Calculated properties

ClHf5O29YZr10 in No. 1 / SCAN / total magnetic moment per atom 0.00 μB/atom
Ga3GeS4 in P3m1 / DFT (r2SCAN) / calculated electronic band gap 0.00 eV
Cr3Ir2KS8 in No. 12 / DFT (r2SCAN) / volumetric mass density 5.26 g/cm³ / energy relative to the most stable decomposition products 49 meV/atom / E_coh 4.41 eV per atom
B8Ga23GdN32 in No. 1 / DFT (r2SCAN) / atomic volume 10.6 Å³/atom
Rb4Sn2Te7 in C2/c / r2SCAN+rVV10 / formation enthalpy -0.76 eV per atom
Ac2S7Si2 in No. 14 / DFT (r2SCAN) / volumetric mass density 4.58 g/cm³ / energy relative to the most stable decomposition products 10 meV/atom / E_coh 5.00 eV per atom
In2N8Zr9 in No. 164 / DFT (r2SCAN) / formation enthalpy -1.67 eV per atom
Nb3O20V5 in No. 75 / r2SCAN+rVV10 / volumetric mass density 4.05 g/cm³ / energy relative to the most stable decomposition products 10 meV/atom / E_coh 6.31 eV per atom